First-principles data

Al3InN2As2 in P3m1, No. 156, P3m1 order with 33% unlike pairs by PBE -> density of states within about 0.4 eV of the Fermi level 0.098 states/eV per atom, energy relative to the P3m1 order with 22% unlike pairs 0.000 meV/atom
W2MoCrN4 in P-3m1 by PBEsol (remark: doubtful) -> density of states within about 0.2 eV of the Fermi level 0.456 states/eV per atom
Cd2Hg2SeSTe2 in Pmm2, No. 25, -2.25% biaxial strain in the (010) plane by PBEsol -> energy relative to the unstrained cell 7.343 meV/atom, mean in-plane stress, positive in tension -1.654 GPa
ZrSn3O8 in P2, No. 3 by LDA -> calculated smallest direct gap 2.109 eV
2H-ZnSe, +3% biaxial strain in the (0001) plane, other dimensions held by Stillinger-Weber (force field) -> energy relative to the unstrained cell 19.41 meV/atom, mean in-plane stress, positive in tension 4.513 GPa
SiCl3 in C2/m by r²SCAN+D3(BJ) -> lattice constant a 6.193 Å, lattice constant b 10.72 Å, lattice constant c 7.184 Å, density 1.974 g/cm³, mean distance to the nearest neighbour 2.030 Å, β of the conventional cell 108.5 °
VSnS4 in Cmmm by PET-OMat-S (machine-learned potential) -> volume 21.0 Å³/atom
Sn3GeSi2N8 in Pm, +3% biaxial strain in the (001) plane by PBEsol -> longest distance from Sn to its first shell of neighbours 2.106 Å, strain normal to the (001) plane -2.675 %
Ba2ZrNbO6 in P4/mmm, No. 123 by SevenNet-l3i5 (machine-learned potential) -> lowest optical phonon at the zone centre (negative if imaginary) 72.95 cm⁻¹
Ga3AlIn2N6 in P31m, No. 157, -1.5% uniaxial strain along [1-100] by PW91 -> mean electron mass 0.15 m_e
Sm2S3 in Pnma by r2SCAN -> largest spin moment on one atom 5.172 μB
WMo5 in P2/m, -1% uniaxial strain along [100] by EAM (force field) -> energy relative to the unstrained cell 1.603 meV/atom, uniaxial stress, positive in tension -3.310 GPa
CoAuAs2S2 in P21 by PBE -> shortest distance from As to its first shell of neighbours 2.324 Å, longest distance from As to its first shell of neighbours 2.632 Å
Pb3Sn2O7 in I4/mmm, at 15 GPa by optB88-vdW -> calculated band gap 2.22 eV
Ga6SbBi5 in Cm by PET-MAD-S 1.6 (machine-learned potential) -> volume 31.6 Å³/atom
CdHgBe2Se4 in P3m1, No. 156 by PBE -> hole mass (harmonic mean over directions) 0.278 m_e
LaIn2Sn in P4/mmm, No. 123 by MACE-MPA-0 (machine-learned potential) -> shear modulus (Hill average) 28.25 GPa, Young's modulus (Hill average) 70.98 GPa, elastic constant C11 81.85 GPa, elastic constant C12 39.31 GPa, elastic constant C13 32.56 GPa, elastic constant C33 67.59 GPa
WTi3O8 in P2/m, at 2.5 GPa by PBEsol -> calculated band gap 0.00 eV
CoCuC2 in Amm2, No. 38, at 4.5 GPa by PBE (remark: doubtful: the run may have ended in a false, metastable or unconverged electronic or spin state) -> volume 8.3 Å³/atom
PtAu2NiSi4 in Pm, No. 6 by PBE -> density 9.537 g/cm³, mean distance to the nearest neighbour 2.360 Å, lattice constant a 5.249 Å, lattice constant b 3.736 Å, lattice constant c 6.749 Å, β of the conventional cell 90.93 °
hedenbergite (CaFeSi2O6), spins alternating (001) planes by AM05 -> largest spin moment on one atom 3.557 μB
ordered Sn0.5Si0.5O2 in C2, No. 5 by PBE -> energy of formation -2.04 eV/atom
ordered Mg0.8Zn0.2O in Immm, No. 71, on the lattice of Mg4CdO5 by LDA -> hole mass (harmonic mean over directions) 2.226 m_e
cubic CsPbF3 in Pm-3m by PET-OMat-S (machine-learned potential) -> lowest optical phonon at the zone centre (negative if imaginary) 25.35 cm⁻¹
TiNb2N3 in P4/mmm, No. 123 by PBE -> density of states within about 0.4 eV of the Fermi level 0.481 states/eV per atom
half-Heusler LiAuSb, +1.5% uniaxial strain along [110] by PET-MAD-S 1.6 (machine-learned potential) -> volume 21.6 Å³/atom
Cd2ZnS2Se in Imm2, No. 44 by PBE -> mean electron mass 0.10 m_e
Hf3GeO8 in P4/mmm, No. 123 by RPBE (remark: doubtful: it includes the strain energy of another functional's geometry) -> energy of formation -2.55 eV/atom
Ba2ZrTiO6 in P4/mmm, No. 123, -2.4% biaxial strain in the (001) plane by PBEsol -> mean electron mass 0.56 m_e
CoNi2Si6 in Immm, No. 71, +1.5% uniaxial strain along [100] by PBEsol -> longest distance from Co to its first shell of neighbours 2.317 Å, mean transverse strain -0.411 %
Mg2SSe in P-4m2 by PET-MAD-S 1.6+D3(BJ) (machine-learned potential) (remark: without LO-TO splitting) -> top optical phonon 337 cm-1
MgNiB in P6_222, No. 180 by PBE -> net moment 0.00 μB/atom